Computed values

Formula & Space group & Method & Remark & Configurational energy (I-4 ordering taken as zero) [meV per atom] \\
\hline
CdIn2Te4 & Ama2 & rSCAN & doubtful: it includes the strain energy of another functional's geometry & 15.06 \\
HgIn2Te4 & Aem2 & HSE06 hybrid DFT & doubtful: it includes the strain energy of another functional's geometry & 9.782 \\
Ag2GaAlS4 & No. 39 & optB88-vdW & doubtful: it includes the strain energy of another functional's geometry & 61.63 \\
LiCuGa2S4 & No. 40 & PBE+D3(BJ) & doubtful: it includes the strain energy of another functional's geometry & 53.70 \\
zinc indium selenide & No. 39 & DFT (PBE) & doubtful: it includes the strain energy of another functional's geometry & 9.461 \\
BaSrZrTiO6 & No. 84 & B3LYP & doubtful: it includes the strain energy of another functional's geometry & -1.960 \\
lithium manganese phosphate & No. 112 & PBE+U & doubtful: it includes the strain energy of another functional's geometry & 4.873 \\
Cd2SnGeAs4 & No. 42 & DFT (PBEsol) & - & 35.81 \\